Simulation summary

| compound | space group | method | result |
|---|---|---|---|
| ZrPaSrKO6 | P21, no. 4 | derived from HSE06, and from the study of self-trapping (r2SCAN, with the carrier's self-interaction removed), with any spin-orbit correction | theoretical energy gap, corrected for any spin-orbit coupling, minus the depth of the self-trapped electron state below the CBM 3.23 eV |
| Be2CuPt | P4/mmm, no. 123 | r²SCAN | heat of formation -0.44 eV/atom |